First-principles data

MoCrPt6 [P4/mmm], +3% biaxial strain in the (100) plane | GGA-PBEsol | c: 8.032 Å | ρ: 18.07 g/cc | mean nearest-neighbour distance: 2.735 Å | minimum distance from Pt to its nearest neighbors: 2.729 Å | maximum first-shell bond length around platinum: 2.859 Å | strain along the (100) plane normal: -3.440 %
LiGe2 [R-3m], +3% uniaxial strain along [0001] | r²SCAN (remark: doubtful) | c: 13.72 Å | minimum distance from Li to its nearest neighbors: 2.788 Å | maximum first-shell bond length around lithium: 2.883 Å